Compound; Space group; Case; Method; Remark; Result
tetragonal SrRh₂Zn₂; I4/mmm; -; DFT-r2SCAN; -; "a-axis length 4.270 Å; c-axis lattice parameter 20.73 Å"
trigonal TaWMoN₃; P3; Sb-for-Mo substitution (Sb_{Mo}), 1 in 6; DFT-PBEsol; -; substitution energy E_sub 3.56 eV
rhombohedral V₄Mo₃(0001) surface; R3̄m; 12.4 Å film; PET-OMAD-S (machine-learned potential); -; surface energy γ 3.06 J m⁻²
L12 NbRh₃; -; Pd-for-Nb substitution (Pd_{Nb}), 12.5% Pd; LDA (VWN); -; density of electronic states g(E) within roughly 0.4 eV on either side of the Fermi level 0.851 states/eV per atom
monoclinic InRhBr₆; C2; -; vdW-DF-cx; -; formation energy per atom -0.94 eV per atom
monoclinic In₅GaSe₃S₃; Cm; two-dimensional structure, 1 layer; rev-vdW-DF2; -; E_vac − E_VBM 6.08 eV
monoclinic ordered Ga₀.₆₂₅Al₀.₃₇₅Sb; Cm; Si-for-Al substitution (Si_{Al}) (site 2 of 3), 1 in 6; DFT-r2SCAN; doubtful; substitution energy E_sub 1.58 eV
L12 CrPt₃; -; Mg-for-Cr substitution (Mg_{Cr}), 1 in 8; DFT-HSE06; doubtful: the cells may be in different spin or electronic states, so their differences needn't come from the stated change; "density of electronic states g(E) within roughly 0.4 eV on either side of the Fermi level 0.740 states/eV per atom; spin polarisation in the vicinity of the Fermi level 26.91 %; total spin moment m_s of the cell 23.03 μB"
ZnO; P3m1; Ag substituting for Zn (site 6 of 6), 16.7% Ag; revTPSS; -; "total spin moment m_s of the cell 1 μB; maximum local spin moment 0.476 μB"
cubic BaMoO₃; -; Se-for-Mo substitution (Se_{Mo}), 1 in 8; rev-vdW-DF2; doubtful: the cell's symmetry or starting geometry may have kept it from a lower structure; substitution energy E_sub 5.82 eV
trigonal HfTiN(112̄0) surface; P3m1; 6.2 Å film; PET-OMat-S (machine-learned potential); -; surface energy γ 2.11 J m⁻²
tetragonal Mn₅Fe₂Ni₃(110) surface; P4/mmm; 8.1 Å film; DFT-r2SCAN; -; work function Φ 4.42 eV
Mg2Fe3P; R-3m; In substituting for Mg, 25% In; DFT-r2SCAN; not the ground state; "density of electronic states g(E) within roughly 0.4 eV on either side of the Fermi level 0.604 states/eV per atom; spin polarisation in the vicinity of the Fermi level -32.64 %; total spin moment m_s of the cell 11.45 μB; maximum local spin moment 2.097 μB"
trigonal ULa₂O₆(112̄0) surface; P3̄m1; 5.9 Å film; r2SCAN+rVV10; -; EA 3.77 eV
hexagonal HfZrSbAs; P6̄m2; -; DFT-r2SCAN; -; density of electronic states g(E) within roughly 0.4 eV on either side of the Fermi level 0.298 states/eV per atom
monoclinic Y₂Ga₂S; C2/m; -; PET-MAD-S 1.6 (machine-learned potential); -; average volume per atom 21.2 Å³/atom
BaAl2O4; Ama2; neutral Al vacancy, 42-atom cell; DFT-r2SCAN; -; "mean radial displacement of the defect's first coordination shell (positive outward) 0.172 Å; maximum change in position of a host atom 1.129 Å"
tetragonal NiIn₅; I4/mcm; Pb-for-In substitution (Pb_{In}) (10-fold site), 1 in 20; DFT (LDA); doubtful; density of electronic states g(E) within roughly 0.4 eV on either side of the Fermi level 0.355 states/eV per atom
tetragonal La₂Au₃ZnGa₄; P4̄m2; In-for-Ga substitution (In_{Ga}) (site 1 of 3), 1 in 16; HISS; -; density of electronic states g(E) within roughly 0.4 eV on either side of the Fermi level 0.343 states/eV per atom
Ba6Mg7; R-3m; Pb substituting for Mg (3-fold site), 1 in 14; DFT (LDA); -; density of electronic states g(E) within roughly 0.4 eV on either side of the Fermi level 0.969 states/eV per atom
tetragonal TiRhCu₂(100) surface; I4/mmm; 3.6 Å film; DFT-r2SCAN; -; "mean distance to the closest neighbouring atom 2.409 Å; distance between the top and bottom atomic planes of the slab 1.684 Å; closest atom–atom distance 2.360 Å"
Hf2AsP; R3m; (11-20) surface, 7.3 Å film; DFT-HSE06; -; density of electronic states g(E) within roughly 0.2 eV on either side of the Fermi level 0.329 states/eV per atom
Ta3B2; -; (101) film, about 9 Å thick; HISS; -; density of electronic states g(E) within roughly 0.2 eV on either side of the Fermi level 0.315 states/eV per atom
hexagonal Mg₆YAg₄; P6̄m2; neutral missing Mg atom (V_{Mg}) (13-fold site), 33-atom cell, from the pure elements; PET-MAD-S 1.6 (machine-learned potential); -; ΔE_f 1.39 eV